DFT results

[DFT-PBEsol] LaYSbP in R3m: E_f = -1.39 eV atom⁻¹